With r2SCAN (VASP, on a learned potential's structure, cutoff ev: 450, mesh ang: 45), we obtain for the Σ19(331) GB of Ir decorated with O in interstice 1 a mean segregation energy ΔE_seg per point defect of -1.63 eV and a grain boundary formation energy of -0.18 J/m^2. Calculations on a Σ9(221) grain boundary in Co with C in hole 1 and C in hole 3 with DFT-r2SCAN yield a mean segregation energy ΔE_seg per point defect of -0.53 eV, a grain boundary formation energy of 0.35 J/m^2 and a grain boundary expansion of 0.504 angstrom.